Calculated properties

(110) double perovskite Ba2DyNbO6 surface, 2 O termination above Ba2DyNbO2, from the bulk band edges by hybrid DFT (HSE06) (remark: 4f levels left out) => ionization potential 6.58 eV
(110) ordered Mg0.5Hg0.5SnAs2 surface (I-4), HgSnAs2 termination above MgSnAs2, from the bulk band edges by hybrid DFT (HSE06) => electron affinity 4.90 eV
SrRhIr (Fd-3m), chemically disordered alloy by DFT (r2SCAN) => volume 19.0 Å³/atom
BFH4NO4P (P2_13), neutral missing F atom (V_F), fluorine chemical potential at its upper limit by DFT (r2SCAN) => unrelaxed formation energy 6.46 eV, change of net moment 1 μB
(010) AgNbRb2S4 surface (Fddd), 2 S termination above Rb2AgNb, from the bulk band edges by r2SCAN+rVV10 => ionization potential 5.63 eV
(11-1) F2FeO2Sb surface (C2/c), F termination above Sb, from the bulk band edges by hybrid DFT (HSE06) => electron affinity 4.38 eV
ordered In0.75Ga0.25N (Cm), N-site C (C_N), site at 0.43 0 0.1, multiplicity 2, Wyckoff letter a by r2SCAN with HSE06 band edges (remark: further charges may be stable) => transition level above valence band (+3/+2) 0.94 eV, transition level below conduction band (+3/+2) 0.06 eV, transition level above valence band (+2/+1) 0.98 eV, transition level below conduction band (+2/+1) 0.03 eV, transition level above valence band (+1/0) 1.00 eV, transition level below conduction band (+1/0) 0.01 eV
Ba2CuSi (R3m) by r2SCAN+rVV10 => theoretical layer band gap 0.00 eV
BeCu2Se4Si (I-42m), missing Si atom (V_Si), under the most favorable growth conditions for the defect by r2SCAN with HSE06 band edges (remark: further charges may be stable) => formation energy with Fermi level at valence band top (charge +2) 3.19 eV, formation energy with Fermi level at valence band top (charge +1) 3.25 eV, formation energy with Fermi level at valence band top (charge 0) 3.32 eV, formation energy with Fermi level at valence band top (charge -2) 4.38 eV, formation energy with Fermi level at valence band top (charge -4) 7.11 eV
(110) C3H6MnN4O4 surface (Pca2_1), H termination above H3O, from the bulk band edges by hybrid DFT (HSE06) => ionization potential 6.73 eV
Bi2CuO6Sb (P2_1/c), O-site F (F_O), Wyckoff position 4e (0.33, 0.72, 0.44), at the chemical potential limit most favorable to the defect by r2SCAN with HSE06 band edges (remark: further charges may be stable) => formation energy with Fermi level in mid gap 0.67 eV
(103) SbTbZr surface (I4/mmm), Sb termination above Tb by r2SCAN+rVV10 => work function 3.97 eV